Simulation summary

crystal & case & method & remark & result \\
\hline
B atom occupying an Ru site in amorphous Ru80P20 & mean over sites & PBEsol on r2SCAN geometries & not checked against measurements; a learned potential made the glass; some hops differ from the host atom's; sites were chosen for an easy hop of the host's atom & binding energy to a neighboring Ru vacancy (positive = attractive) 0.02 eV \\
Sb atom occupying an Ru site in amorphous Ru50Ta50 & mean over sites & PBEsol on r2SCAN geometries & not checked against measurements; a learned potential made the glass; only 1 site gave a value; sites were chosen for an easy hop of the host's atom & binding energy to a neighboring Ru vacancy (positive = attractive) 0.49 eV; barrier to jump into a neighbouring Ru vacancy 0.79 eV \\